DFT results

Task: estimate the r²SCAN+rVV10 result for Sr₂Te₃Zn in No. 62.
Answer: E_hull 68 meV per atom, E_coh per atom 3.65 eV per atom, crystallographic density Dx 5.32 g/cm^3 and formation energy per atom including spin-orbit coupling -1.462 eV per atom

Task: estimate the r²SCAN + SOC result for Be₂GeP₄Si in No. 82.
Answer: r2SCAN-calculated gap including spin-orbit effects 1.06 eV

Task: estimate the r2SCAN result for Ag₃La₂Zn₂ in No. 63.
Answer: hyperbolic bandwidth 0.00 eV and mean imaginary dielectric constant ε₂ due to interband transitions at wavelengths of 800 to 2500 nm 50

Q: What does r²SCAN+rVV10 give for thallium antimony telluride in No. 166?
A: The Te 5s orbital occupancy per atom is 1.8, the DOS-weighted average of E − E_VBM over occupied Te 5s states is -11.32 eV, the Te 5p orbital occupancy per atom is 4.3 and the DOS-weighted average of E − E_VBM over occupied Te 5p states is -2.75 eV.